First-principles data

1. In2Se3 (P-3m1, trigonal): HSE06, on the structure from r2SCAN+rVV10 electronic permittivity in HSE06 8.37; vs experiment: In2Se3 (phase not stated): electronic permittivity 9.53